DFT results

formula  space group  method  result
RuAl₂  I4/mmm  DFT-r2SCAN  avg. Bader vol. (Ru) 26.9 Å3; avg. Bader vol. (Al) 7.1 Å3
BiTiRuO₆  P312  DFT-r2SCAN  effective mass of conduction electrons within the a–b plane 2.8 m_e; m_e*[001] 2.7 m_e
Hf₂BCl₂  R3̄m  r²SCAN+rVV10  closest Hf–B contact distance 2.35 Å; closest Hf–Cl contact distance 2.64 Å
Ir3Zn2Ga  Cmmm  DFT-r2SCAN  position of the reflectivity dip 650 nm; reflectance at the dip minimum 37 %
Y₂ZrIr₂  Immm  DFT-r2SCAN  mean Bader charge on yttrium atoms 1.65 e; mean Bader charge on zirconium atoms 0.98 e; mean Bader charge on iridium atoms -2.13 e
YAu₁₁Ga  C2/m  DFT-r2SCAN  electron occupation of the 4d subshell per yttrium atom 1.9; centre of gravity of the occupied Y 4d states with respect to the Fermi energy -3.24 eV; electron occupation of the 5d subshell per gold atom 9.7; centre of gravity of the occupied Au 5d states with respect to the Fermi energy -4.57 eV; electron occupation of the 4s subshell per gallium atom 1.3; centre of gravity of the occupied Ga 4s states with respect to the Fermi energy -7.44 eV
Cs₅GeAs₃  Pnma  r²SCAN+rVV10 shifted to the HSE06 gap  calculated absorption threshold measured from the band-gap energy 0.19 eV; absorption threshold for vertical transitions at α = 10 μm⁻¹ 2.01 eV; optical absorption coefficient for vertical transitions at a wavelength of 589 nm 16 per μm; ideal solar cell efficiency η (thickness L = 0.5 μm, direct absorption) 26.6 %
Bi₂GeO₅  Cmc2₁  DFT-r2SCAN  electron occupation of the 4p subshell per germanium atom 1.0; VBM-referenced center of mass of the occupied Ge 4p partial DOS -4.46 eV; electron occupation of the 2p subshell per oxygen atom 5.0; VBM-referenced center of mass of the occupied O 2p partial DOS -2.56 eV
La₃NiAlS₇  P6₃  DFT-r2SCAN  site-averaged Ni spin moment (incl. induced contributions) 1.91 Bohr magnetons
Ca₅Mg₄  C2/m  DFT-r2SCAN  46 component of the elastic stiffness tensor in Voigt notation -4.8 GPa
Mg₃RuGa₂  Immm  DFT-r2SCAN  11 component of the elastic stiffness tensor in Voigt notation 127 GPa; 12 component of the elastic stiffness tensor in Voigt notation 48.3 GPa; 13 component of the elastic stiffness tensor in Voigt notation 76.9 GPa; 22 component of the elastic stiffness tensor in Voigt notation 148 GPa; 23 component of the elastic stiffness tensor in Voigt notation 24.5 GPa; 33 component of the elastic stiffness tensor in Voigt notation 126 GPa
Ca₂PdAu₃  Pmm2  DFT-r2SCAN  optical absorption per unit volume of a small spherical particle in water between 400 and 700 nm 20 μm²/μm³; optical absorption per unit volume of a small spherical particle in water between 700 and 1350 nm 9.9 μm²/μm³